DFT results

yttrium cobalt copper germanide (Y2Co3CuGe4) (space group P-4m2) by HSE06 hybrid DFT → computed band gap 0.00 eV
AgRuBrCl6 (space group P1) by r2SCAN+rVV10 → volume magnetization μ0M 0.093 T
intermetallic Au14InSn (space group P4/mmm) by r2SCAN meta-GGA → interband contribution to ε2 at 0.5 eV 83, interband contribution to ε2 at 0.75 eV 35, interband contribution to ε2 at 1 eV 19, interband contribution to ε2 at 1.25 eV 11, interband contribution to ε2 at 1.5 eV 7.3, interband contribution to ε2 at 2 eV 8.0
intermetallic Sr2Pt2In3Sn (space group Cm) by r2SCAN meta-GGA → interband contribution to ε2 at 3 eV 11, interband contribution to ε2 at 5 eV 4.9
GeH3SBr3 (space group Pc) by r2SCAN+rVV10 → mean atomic volume 22.0 A^3/atom
barium palladium silicide (BaPd5Si2) (space group Immm) by r2SCAN meta-GGA → C44 24.8 GPa, C55 53.7 GPa, C66 46.0 GPa
YMg3Ru (space group P21/m) by r2SCAN meta-GGA → hyperbolic bandwidth 0.00 eV, mean ε2 over 800–2500 nm (interband only, no Drude term) 48
EuC2O2N2 (space group R3c) by r2SCAN meta-GGA → europium electric field gradient (Vzz) -16.7 ×10²¹ V/m², η of the EFG at Eu 0.51, Eu quadrupolar coupling magnitude 366 MHz, highest zero-field quadrupole resonance frequency of the Eu nuclei 105 MHz
KPbPS4 (space group Pnma) by r2SCAN+rVV10 → electron effective mass mn* (density of states) 1.9 m0, conduction-band effective DOS at room temperature 6.5e+19 per cm³, gap to the next-higher conduction band 0.00 eV, mh* 3.5 m0, effective hole mass for density of states calculations 8.9 m0, valence band effective density of states Nv at room temperature 6.7e+20 per cm³
palladium zirconium fluoride (PdZrF6) (space group P-31c) by r2SCAN meta-GGA → mean combined spin moment of each Pd atom and the polarization it induces 2 Bohr magnetons
La4Cu6MnS10 (space group P-1) by r2SCAN meta-GGA → C44 45.0 GPa, C55 35.1 GPa, C66 45.9 GPa, C14 0.7 GPa, C15 2.6 GPa, C16 -2.1 GPa
cesium beryllium vanadium selenide (CsBeVSe3) (space group Cmcm) by r2SCAN+rVV10 → electron effective mass mn* (density of states) 3.3 m0, conduction-band effective DOS at room temperature 1.5e+20 per cm³, energy offset of the next same-spin conduction band 0.97 eV, mh* 1.0 m0, effective hole mass for density of states calculations 2.0 m0, valence band effective density of states Nv at room temperature 7.3e+19 per cm³